| compound | symmetry | system | method | remark | result |
|---|---|---|---|---|---|
| Si | Fd-3m | Ge dopant on the Si lattice site at the Shockley partial with 90° between its line and Burgers vector, Burgers vector 1/6⟨112⟩, line along ⟨110⟩, glide plane (111), core structure: glide set, with the double-period reconstruction, one defect per 15.4 Å of line | r2SCAN | this method missed its lab check | Eb to the dislocation (q = 0, Eb > 0 attractive) 0.09 eV |
| SiC | P6_3mc | Ni_i at the Si-terminated core of the 90° Shockley partial of a basal-plane dislocation, 4H polytype, Burgers vector 1/3⟨1-100⟩, line along ⟨11-20⟩, glide plane (0001), core structure: glide set, with the double-period reconstruction, one defect per 12.3 Å of line | dielectric-dependent r2SCAN hybrid on r2SCAN geometries | the same calculation in r2SCAN missed its lab check in Si | Eb to the dislocation (q = 0, Eb > 0 attractive) 1.47 eV |
| GaN | P6_3mc | manganese on the gallium sublattice at a threading mixed dislocation with b = 1/3⟨11-23⟩, Burgers vector b = 1/3⟨11-23⟩, ξ ∥ [0001], glide plane (1-100), most stable core structure found, defect spacing of 10.4 Å along the dislocation line | HSE06 on r2SCAN geometries | the same calculation in r2SCAN missed its lab check in Si; may not be converged with the cell's size; the clean core glided as it trapped holes | defect–dislocation binding energy at EF = EV + 1 eV, positive for attraction 1.91 eV; defect–dislocation binding energy at EF = EV + 2.79 eV, positive for attraction 1.27 eV |
| GaAs | F-43m | sulfur on the arsenic sublattice at the Ga-core 30° Shockley partial dislocation, Burgers vector 1/6⟨112⟩, line along ⟨110⟩, glide plane (111), core structure: glide set, with its core atoms paired along the line, one defect per 16.0 Å of line | dielectric-dependent r2SCAN hybrid on r2SCAN geometries | the same calculation in r2SCAN missed its lab check in Si; includes the potential of a charged line, which depends on the cell | Eb to the dislocation (q = +1, Eb > 0 attractive) 0.46 eV |
| Mo | Im-3m | In on Mo's site at the 1/2⟨111⟩ 71° mixed dislocation, Burgers vector 1/2⟨111⟩, line along ⟨111⟩, glide plane (110), one defect per 8.1 Å of line | RPBE on PBEsol geometries | the same calculation in r2SCAN missed its lab check in other metals | Eb to the dislocation, positive if attractive 0.90 eV |
| Rh | Fm-3m | substitutional Mo (Rh site) at the 1/2⟨110⟩ dislocation of edge character, b = 1/2⟨110⟩, line direction ⟨112⟩, slip plane (111), defect spacing of 9.3 Å along the line | RPBE on PBEsol geometries | the same calculation in r2SCAN missed its lab check in other metals | Eb to the dislocation, positive if attractive 0.20 eV |
| Ge | Fd-3m | B on Ge's site at the Lomer edge dislocation, Burgers vector 1/2⟨110⟩, line along ⟨110⟩, glide plane (001), core structure: 5/7 ring, one defect per 16.1 Å of line | dielectric-dependent r2SCAN hybrid on r2SCAN geometries | the same calculation in r2SCAN missed its lab check in Si; an electronic state is unsure; the crystal between the cell's cores is strongly sheared | Eb to the dislocation (q = -1, Eb > 0 attractive) 0.76 eV |
| Ir | Fm-3m | Rh_Ir at the 60° 1/2⟨110⟩ dislocation, b = 1/2⟨110⟩, line direction ⟨110⟩, slip plane (111), defect spacing of 8.1 Å along the line | RPBE on PBEsol geometries | the same calculation in r2SCAN missed its lab check in other metals | Eb to the dislocation, positive if attractive 0.09 eV |
| InP | F-43m | substitutional Si on the In site at the In-core 30° Shockley partial, Burgers vector 1/6⟨112⟩, line along ⟨110⟩, glide plane (111), core structure: glide set, with its core atoms paired along the line, one defect per 16.7 Å of line | r2SCAN | this method missed its lab check in Si; includes the potential of a charged line, which depends on the cell | Eb to the dislocation (q = +1, Eb > 0 attractive) 0.71 eV |
| Ta | Im-3m | tin replacing tantalum at the pure screw (1/2)⟨111⟩ dislocation, slip vector 1/2⟨111⟩, line sense along ⟨111⟩, one defect per 8.5 Å of dislocation length | RPBE on PBEsol geometries | the same calculation in r2SCAN missed its lab check | Eb to the dislocation, positive if attractive 0.14 eV |
| Ti | P63/mmc | Sc on Ti's site at the prismatic ⟨a⟩ edge dislocation, Burgers vector 1/3⟨11-20⟩, line along [0001], glide plane (1-100), one defect per 9.2 Å of line | PBEsol | the same calculation in r2SCAN missed its lab check in other metals | Eb to the dislocation, positive if attractive 0.35 eV |
| Cu | Fm-3m | substitutional Bi (Cu site) at the 1/2⟨110⟩ dislocation of edge character, b = 1/2⟨110⟩, line direction ⟨112⟩, slip plane (111), defect spacing of 8.7 Å along the line | r2SCAN on PBEsol geometries | this method missed its lab check | Eb to the dislocation, positive if attractive 0.74 eV |